| compound | space group | system | theory | remark | result |
|---|---|---|---|---|---|
| Fe2Co3Ni3 | Pmmm | Mn substituting for Ni (site 3 of 3), 16.7% Mn | DFT-PBEsol | - | DOS near E$_F$ (about ±0.4 eV) 1.014 states/eV per atom; spin polarization near the Fermi level -40.78 %; total magnetic moment per cell 26.21 μ_B; largest local magnetic moment (spin contribution) 2.954 μ_B |
| MoNbS2Se2 | P-6m2 | - | vdW-DF-cx | - | DOS near E$_F$ (about ±0.4 eV) 0.403 states/eV per atom |
| Sc$_2$NbVAl$_4$Sb$_4$ | C222, No. 21 | - | DFT-PBEsol | - | DOS near E$_F$ (about ±0.4 eV) 0.541 states/eV per atom; ΔH$_{mix}$ relative to ScVAl$_2$Sb$_2$ (F222) and ScNbAl$_2$Sb$_2$ (F222) -0.674 meV atom⁻¹ |
| GaAlNAs | R3m | - | DFT-PBE | - | DOS near E$_F$ (about ±0.4 eV) 0.143 states/eV per atom |
| Nb2W4Mo | Fmm2 | - | SCAN | - | DOS near E$_F$ (about ±0.4 eV) 0.447 states/eV per atom |
| delta-MoN | P63mc | Se substituting for N (site 2 of 2), 4.17% Se | DFT-PBEsol | - | DOS near E$_F$ (about ±0.4 eV) 0.421 states/eV per atom |
| beta-tin Si | I41/amd | (001) surface, 6.6 Å film | SCC-DFTB (tight binding) | - | DOS near E$_F$ (about ±0.4 eV) 0.379 states/eV per atom |
| Ti$_2$CN | Pmm2, No. 25 | O atom occupying a C lattice site (O$_\text{C}$), 12.5% O | DFT-PBE | doubtful | DOS near E$_F$ (about ±0.4 eV) 0.676 states/eV per atom |
| AuCdSn$_2$ | P$\bar{3}$m1, No. 164 | Pb atom occupying a Cd lattice site (Pb$_\text{Cd}$), 1 in 9 | r2SCAN+rVV10 | - | DOS near E$_F$ (about ±0.4 eV) 0.334 states/eV per atom |
| CoNiSi4 | P4/nmm | Ge substituting for Si (next to 2 Co, 2 Ni and 6 Si), 1 in 32 | DFT-PBE | - | DOS near E$_F$ (about ±0.4 eV) 0.200 states/eV per atom |
| Al | Fm$\bar{3}$m, No. 225 | neutral native Al interstitial (Al$_\text{i}$), 36-atom cell | DFT-PBEsol | - | DOS near E$_F$ (about ±0.4 eV) 0.422 states/eV per atom |
| Li3In | Fm-3m | - | vdW-DF-cx | - | DOS near E$_F$ (about ±0.4 eV) 0.395 states/eV per atom |